DFT results

With r2SCAN+D4, we obtain for Sb4Se3 [R-3m] a magnetic moment of 0.0 μB per atom.
With r2SCAN+U+rVV10, we obtain for NiSnO$_{3}$ [R-3] a bulk modulus of 188 GPa.
With r²SCAN, we obtain for HfTa$_{2}$O$_{7}$ [Pnna] a shear modulus of 72 GPa and a Young's modulus of 187 GPa.
Calculations on Y$_{2}$ThGeON$_{4}$(1 0 1) [I4/mcm] with r²SCAN yield a surface energy of 1.5 J/m².
Calculations on BaSr$_{2}$(AsO$_{4}$)$_{2}$ [R-3m] with HSE06 yield a complexity factor of the electrons in HSE06 of 1, an electron mass in HSE06, in the lightest direction of 0.40 mₑ, an electron mass in HSE06, in the heaviest direction of 0.42 mₑ, a least vertical distance from the electrons' band to the next, near its edge, in HSE06 of 1.27 eV, an assured complexity factor of the electrons in HSE06 of 1 and an assured density-of-states mass of the electrons in HSE06 of 0.40 mₑ.
Calculations on YSi$_{2}$ [P4$_{2}$/mmc] (elements: metals) with r²SCAN (remark: another defect is cheaper) yield an energy of the cheapest swap of two unlike atoms of 2.78 eV.
Calculations on Al$_{2}$TiN$_{4}$H$_{2}$ [R-3m] with r²SCAN yield a volume of 10 Å³ per atom.
Calculations on BiSc$_{3}$S$_{6}$ [Ia-3] with HSE06 yield a volume of 23 Å³ per atom.